Calculated properties

* Si0.5Ge0.5(100) surface with OH on the dimer Si and H on the dimer Ge, in a zigzag pattern along each row, band of the antisymmetric Si-C stretch of CH3 bonded to Si (mixed with the rock of CH3 bonded to Si; 2 modes per cell) at the reacting site after the step O-H* + SiMe3(NMe2) → O-SiMe3* + HNMe2, 1.2 nm² cell: rev-vdW-DF2 (remark: one random arrangement of the alloy; the product may have lower forms) harmonic vibrational frequency (intensity-weighted average) 682 cm^-1
* C dangling bond with three Si back-bonds and added SH near the SiO2 interface on the polar faces of 4H-SiC, 1.0 Å into the 4H-SiC from interface 2, the C face, (000-1), of 4H-SiC against SiO2: HSE (remark: one site in one model; a lower structure may be missing; a nearby site is lower; a lower state of another sort isn't counted; its depth differs with its charge; this method missed its lab check) thermodynamic charge-state transition energy (+1/0) measured from the valence band top of 4H-SiC 0.23 eV
* alpha-aluminum oxide, carbon substituting for oxygen adjacent to lanthanum substituting for aluminum, charge +1, spin 1/2, about C1 symmetry, nucleus: O with 1 C at 1.45 Å and 2 Al at 1.86 to 1.98 Å, 1.45 Å from the atom with the most spin: HSE (remark: this charge is never the stable one) p-orbital spin population in the atom's PAW sphere 0.044 electrons
* the gas-phase abstraction Ta(CH3O)5 + F → Ta(CH3O)4(HCHO) + HF: transition-state theory with Eckart tunneling on ωB97M-V//ωB97X-D3(BJ) (remark: not checked against measurements; in ωB97M-V at 300 °C it's limited by collisions, so only an upper bound; overstated, as the saddle lies below the reactants) log10 of the bimolecular rate constant in cm³/(molecule·s) at 100 °C (high-pressure limit) -9.3, log10 of the bimolecular rate constant in cm³/(molecule·s) at 200 °C (high-pressure limit) -9.2, log10 of the bimolecular rate constant in cm³/(molecule·s) at 300 °C (high-pressure limit) -9.2, log10 of the bimolecular rate constant in cm³/(molecule·s) at 400 °C (high-pressure limit) -9.2
* amorphous Ga-Zn oxide (Ga:Zn = 2:1), O atom (bonded to 2 Ga and 1 Zn; 2.58 Å from the defect) at an O vacancy with one H 2.8 Å away (charge -1; as H on metal; the missing O was bonded to 2 Ga and 1 Zn; the metals nearest to the vacant site are Ga at 1.5 Å, Ga at 1.5 Å, Zn at 2.6 Å, Ga at 3.5 Å and Zn at 3.5 Å): LAK on r2SCAN geometries (remark: such values missed their lab check; a learned potential made the glass; metals trap two of the electrons) nuclear quadrupole coupling constant C_Q of ¹⁷O 5.20 MHz
* m-HfO2(010) with TiN(001) top and bottom electrodes and 3.7 additional O atoms per nm², Ti atom (bonded to 6 N at 1.84 to 2.40 Å; bonded to the added N; 0.3 Å outside the electrode's outer plane) at N on O's site (2.1 Å into the monoclinic HfO2(010) from the electrode's outer plane) in a stack: PBEsol ΔSCF on r2SCAN geometries (remark: atoms' shifts narrowly missed their lab check; one small model of the interface) change in the same atom's Ti 2p binding energy on introducing the defect 0.06 eV, initial-state component of the Ti 2p CLS vs. the same atom in the defect-free cell -0.37 eV, contribution of final-state screening to the titanium 2p XPS shift compared with the same atom without the defect 0.43 eV
* cubic yttria, fluorine substituting for oxygen adjacent to a hydrogen interstitial defect, charge -1, spin 1/2, about C1 symmetry, nucleus: Y with 6 O at 2.24 to 2.38 Å, 3.66 Å from the atom with the most spin: r2SCAN on HSE06 geometries (remark: hardly checked against measurements for such a metal; the orbital term is left out, and may be large; the isotropic part lacks core polarization) ⁸⁹Y isotropic hyperfine coupling constant -20.7 MHz, A_dip(⁸⁹Y) (A∥ = A_iso + 2A_dip) -3.26 MHz
* Al(CH3)2Cl* dissociation into Al(CH3)2* and Cl* on Al-terminated Al3Ta(110) with 7.2 preadsorbed Br atoms per nm², 1.4 nm² cell: rev-vdW-DF2 (remark: this method missed its lab check on clean surfaces' barriers; the layer has a lower arrangement that the search missed; the surface itself rearranges; counts from the reactant's rearranged layer; may include a further rebuilding of the surface; any barrier to entering the layer is left out) E_TS relative to the gas-phase reactant 0.05 eV
* (01-12) GaF3 at the fivefold site, ligand transfer F* + HBr → Br* + HF, which hands Br to a top Ga atom (originally bonded to 5 F), 2.01 nm² cell: rev-vdW-DF2//r2SCAN+rVV10 (remark: r2SCAN+rVV10 missed its lab check on barriers; a higher saddle may lie on the way; a lower path may exist; the saddle covers only a later part of the step; the saddle covers only part of the step) E_TS − E_products(ads) 1.16 eV
* amorphous HfO2 with 6.7 OH per nm², band of the bend of OH bonded to Hf (mixed with the Hf-O stretch of OH bonded to Hf; bend of OH bonded to two Hf; one mode per cell) at the reacting site before the step O-H* + SiMe3(NMe2) → O-SiMe3* + HNMe2, 1.2 nm² cell: r2SCAN+rVV10 (remark: not checked against measurements; one small patch, and a learned potential made the glass; less sure, as it couples to atoms that were held) surface-normal component of the infrared intensity per cell 1.0 km/mol
* CH2 adsorbed on Rh(111) precovered with 2.5 Me-amd per nm², 1.57 nm² cell, Me-amd: N,N'-dimethylacetamidinate: optB88-vdW//rev-vdW-DF2 (remark: the same calculation in rev-vdW-DF2 missed its lab check on clean surfaces; the clean surface's cell may differ in width) E_ads − E_ads(clean surface), positive if weaker 0.06 eV
* α-cristobalite SiO2(101) slab bearing 4.9 single silanols (≡Si-OH) per square nanometer of surface, band of the Si-O stretch of O bonded to Hf and Si (one mode per cell) at the reacting site before the step O-Hf(C5H5)(OH)2* + H2O → O-Hf(OH)3* + CpH (earlier: HfCp(NMe2)3 binds at O-H and loses NMe2 as HNMe2, then H2O replaces the grafted group's NMe2 with OH, releasing HNMe2 (twice)), 1.6 nm² cell: GGA-PBEsol (remark: not checked against measurements) surface-normal component of the infrared intensity per cell 310 km/mol